Computed values

We ran r2SCAN+D3(BJ) on a sheet of NbTe3 (space group Cmcm) (1 layer) and found that its near-Fermi-level density of states (DOS, window half-width ≈ 0.2 eV) is 0.446 states/eV per atom.